Simulation summary

formula, symmetry, measured, method, result
Be4Co3S7, C2, -, DFT-r2SCAN, magnetic moment 0.0 μB per atom
wurtzite manganese(II) oxide, -, "MnO (Fm-3m): density 5.39 g/cm³ (single crystal, 298 K)", PBE+U, density 4.22 g/cm3
pyr-iron(III) fluoride, -, FeF3 (R-3c): formation enthalpy -1042 kJ/mol (298 K), r2SCAN+U, formation energy -2.6 eV/atom
chromium(II) oxide, P42/mmc, -, DFT-r2SCAN, calculated VBM–CBM gap 1.1 eV
CaMn2Si2, I4/mmm, -, DFT-r2SCAN, in-plane strain for the best match to the Fe(001) substrate without symmetry breaking 1.2 %; MCIA on the iron (001) substrate for mismatch up to 2% 16 Å²; misfit strain ε on Fe(001) (optimal simple match with symmetry preserved) 1.2 %; misfit strain for the best simple lattice match to Fe(001) 1.2 %
BaCaO4Si, P3m1, -, DFT-r2SCAN, formation energy -3.3 eV/atom
Heusler Co2MnSb, Fm-3m, -, DFT-r2SCAN, magnetic moment 1.5 μB per atom
Ba2CuO6Te, I4/mmm, -, DFT-r2SCAN, site magnetic moment (max.) 0.66 μB; magnetization 0.00 T; energy by which FM order is favored over the best competing order -26 meV per magnetic atom